Calculated properties

We ran r2SCAN+rVV10 shifted to the HSE06 gap on strontium gold sulfide (SrAu$_{2}$S$_{2}$) (I4$_{1}$/amd, no. 141) and found that its n$_{⊥c}$ (λ = 589 nm) is 2.81 and its index of refraction along c at a wavelength of 589 nm is 2.82.
When copper beryllium gallium sulfide (CuBe$_{2}$GaS$_{4}$) (I$\bar{4}$2m, no. 121) is calculated with r2SCAN shifted to the HSE06 gap, the n$_{⊥c}$ (λ = 589 nm) is 2.48 and the index of refraction along c at a wavelength of 589 nm is 2.50.
We ran r2SCAN+rVV10 shifted to the HSE06 gap on K2PrI5 (Pnma) and found that its refractive index along the a axis at 589 nm is 2.08, its refractive index n$_{b}$ at 589 nm is 2.11 and its index of refraction along c at a wavelength of 589 nm is 2.10.
We ran r2SCAN shifted to the HSE06 gap on Sr$_{2}$SiO$_{3}$Cl$_{2}$ (I4/m, no. 87) and found that its n$_{⊥c}$ (λ = 589 nm) is 1.72 and its index of refraction along c at a wavelength of 589 nm is 1.70.
We ran r2SCAN shifted to the HSE06 gap on TlSc(SO$_{4}$)$_{2}$ (P$\bar{3}$m1, no. 164) and found that its n$_{⊥c}$ (λ = 589 nm) is 1.67 and its index of refraction along c at a wavelength of 589 nm is 1.68.
When NaZn$_{2}$BO$_{4}$ (I$\bar{4}$2m, no. 121) is calculated with r2SCAN shifted to the HSE06 gap, the n$_{⊥c}$ (λ = 589 nm) is 1.80 and the index of refraction along c at a wavelength of 589 nm is 1.78.
When LiScOSe (I$\bar{4}$m2, no. 119) is calculated with r2SCAN shifted to the HSE06 gap, the n$_{⊥c}$ (λ = 589 nm) is 2.41 and the index of refraction along c at a wavelength of 589 nm is 2.37.
We ran r2SCAN shifted to the HSE06 gap on K3ZnB5O10 (P21/c) and found that its index of refraction along c at a wavelength of 589 nm is 1.54, its n(589 nm) for E ⊥ bc is 1.55 and its refractive index n$_{b}$ at 589 nm is 1.55.
When C$_{12}$H$_{19}$NOZn (P$\bar{1}$, no. 2) is calculated with r2SCAN+rVV10 shifted to the HSE06 gap, the principal refractive index at 589 nm (25° from a) is 1.59, the RI at 589 nm (36° from the c axis) is 1.77 and the RI at 589 nm (54° from the c axis) is 1.78.
We ran r2SCAN shifted to the HSE06 gap on CaPd(CO$_{3}$)$_{2}$ (R$\bar{3}$, no. 148) and found that its n$_{⊥c}$ (λ = 589 nm) is 1.96 and its index of refraction along c at a wavelength of 589 nm is 1.70.
When cesium lanthanum terbium sulfide (Cs$_{3}$La$_{2}$TbS$_{6}$) (C2/m, no. 12) is calculated with r2SCAN+rVV10 shifted to the HSE06 gap, the index of refraction at 589 nm for light polarized perpendicular to the ab-plane is 2.19, the refractive index n$_{b}$ at 589 nm is 2.28 and the refractive index along the a axis at 589 nm is 2.28.
When lithium samarium yttrium sulfide (Li$_{3}$SmY$_{2}$S$_{6}$) (C2/m, no. 12) is calculated with r2SCAN shifted to the HSE06 gap, the index of refraction at 589 nm for light polarized perpendicular to the ab-plane is 2.36, the refractive index n$_{b}$ at 589 nm is 2.47 and the refractive index along the a axis at 589 nm is 2.47.
We ran r2SCAN shifted to the HSE06 gap on MgIn$_{2}$O$_{4}$ (magnesium indium oxide) (Cm, no. 8) and found that its principal refractive index at 589 nm (47° from a) is 1.95, its RI at 589 nm (39° from the c axis) is 1.97 and its refractive index n$_{b}$ at 589 nm is 1.99.
When Li$_{2}$Al$_{2}$Si$_{3}$O$_{10}$·2H$_{2}$O (Fdd2, no. 43) is calculated with r2SCAN shifted to the HSE06 gap, the refractive index along the a axis at 589 nm is 1.50, the refractive index n$_{b}$ at 589 nm is 1.50 and the index of refraction along c at a wavelength of 589 nm is 1.49.
We ran r2SCAN+U shifted to the HSE06 gap on lithium cobalt oxide (Li$_{2}$Co$_{3}$O$_{6}$) (Cc, no. 9) and found that its index of refraction at 589 nm for light polarized perpendicular to the ab-plane is 2.32, its refractive index n$_{b}$ at 589 nm is 2.74 and its refractive index along the a axis at 589 nm is 2.76.
When CsKCa2As2 (P4mm) is calculated with r2SCAN+rVV10 shifted to the HSE06 gap, the n$_{⊥c}$ (λ = 589 nm) is 2.73 and the index of refraction along c at a wavelength of 589 nm is 2.72.
We ran r2SCAN shifted to the HSE06 gap on yttrium niobium oxide (Y$_{3}$NbO$_{7}$) (P$\bar{1}$, no. 2) and found that its RI at 589 nm (34° from the c axis) is 2.06, its principal refractive index at 589 nm (45° from a) is 2.07 and its n (λ = 589 nm, E at 29° to b) is 2.12.
When Mn$_{5}$Ti(PO$_{4}$)$_{6}$ (P1, no. 1) is calculated with r2SCAN+U shifted to the HSE06 gap, the n (λ = 589 nm, E at 11° to b) is 2.14, the principal refractive index at 589 nm (11° from a) is 2.26 and the refractive index at 589 nm nearly normal to the ab plane is 2.76.
When Mg3FeAl8Si10O36 (C2) is calculated with r2SCAN+U shifted to the HSE06 gap, the index of refraction along c at a wavelength of 589 nm is 1.53, the refractive index along the a axis at 589 nm is 1.53 and the refractive index n$_{b}$ at 589 nm is 1.54.
When actinium manganese oxide (AcMnO$_{4}$) (I4$_{1}$/amd, no. 141) is calculated with r2SCAN+U shifted to the HSE06 gap, the n$_{⊥c}$ (λ = 589 nm) is 2.03 and the index of refraction along c at a wavelength of 589 nm is 2.24.
We ran r2SCAN+rVV10 shifted to the HSE06 gap on potassium palladium telluride (K$_{2}$PdTe$_{2}$) (Immm, no. 71) and found that its refractive index along the a axis at 589 nm is 4.87, its refractive index n$_{b}$ at 589 nm is 3.60 and its index of refraction along c at a wavelength of 589 nm is 2.18.
We ran r2SCAN+rVV10 shifted to the HSE06 gap on Cs$_{6}$HI$_{3}$Cl$_{2}$ (C2/m, no. 12) and found that its refractive index n$_{b}$ at 589 nm is 1.69, its refractive index along the a axis at 589 nm is 1.69 and its index of refraction at 589 nm for light polarized perpendicular to the ab-plane is 1.71.
When CuPtO2 (Pmna) is calculated with r2SCAN shifted to the HSE06 gap, the refractive index along the a axis at 589 nm is 3.21, the refractive index n$_{b}$ at 589 nm is 2.98 and the index of refraction along c at a wavelength of 589 nm is 2.94.
When CrVO4-type iron vanadate is calculated with r2SCAN+U shifted to the HSE06 gap, the refractive index along the a axis at 589 nm is 2.28, the refractive index n$_{b}$ at 589 nm is 2.36 and the index of refraction along c at a wavelength of 589 nm is 2.35.
When Ru(HF$_{2}$)F$_{4}$ (P$\bar{1}$, no. 2) is calculated with r2SCAN+rVV10 shifted to the HSE06 gap, the principal refractive index at 589 nm (34° from a) is 1.63, the n (λ = 589 nm, E at 29° to b) is 1.87 and the RI at 589 nm (24° from the c axis) is 1.92.
We ran r2SCAN+rVV10 shifted to the HSE06 gap on rubidium bismuth neptunium sulfide (Rb$_{2}$BiNpS$_{4}$) (P2/m, no. 10) and found that its index of refraction at 589 nm for light polarized perpendicular to the ab-plane is 2.44, its refractive index along the a axis at 589 nm is 2.64 and its refractive index n$_{b}$ at 589 nm is 2.84.
We ran r2SCAN+rVV10 shifted to the HSE06 gap on C$_{16}$H$_{12}$N$_{2}$ (P2$_{1}$/c, no. 14) and found that its principal refractive index at 589 nm (32° from a) is 1.61, its refractive index n$_{b}$ at 589 nm is 2.27 and its RI at 589 nm (42° from the c axis) is 2.70.
We ran r2SCAN+rVV10 shifted to the HSE06 gap on AgAlP$_{2}$S$_{6}$ (C2, no. 5) and found that its index of refraction at 589 nm for light polarized perpendicular to the ab-plane is 2.34, its refractive index along the a axis at 589 nm is 2.79 and its refractive index n$_{b}$ at 589 nm is 2.79.
When Na2BaCuV2O8 (C2/c) is calculated with r2SCAN shifted to the HSE06 gap, the refractive index n$_{b}$ at 589 nm is 1.94, the principal refractive index at 589 nm (30° from a) is 1.95 and the RI at 589 nm (33° from the c axis) is 1.96.
When MoO(PO$_{4}$) (P$\bar{1}$, no. 2) is calculated with r2SCAN+U shifted to the HSE06 gap, the RI at 589 nm (6° from the c axis) is 1.97, the principal refractive index at 589 nm (25° from a) is 2.01 and the n (λ = 589 nm, E at 52° to b) is 2.15.
We ran r2SCAN+rVV10 shifted to the HSE06 gap on calcium neodymium indium bromide (CaNdInBr$_{6}$) (P$\bar{3}$1c, no. 163) and found that its n$_{⊥c}$ (λ = 589 nm) is 1.99 and its index of refraction along c at a wavelength of 589 nm is 1.98.
We ran r2SCAN+U shifted to the HSE06 gap on potassium cobalt platinum oxide (K$_{2}$Co$_{2}$PtO$_{6}$) (C2/m, no. 12) and found that its index of refraction at 589 nm for light polarized perpendicular to the ab-plane is 2.01, its refractive index n$_{b}$ at 589 nm is 2.33 and its refractive index along the a axis at 589 nm is 2.33.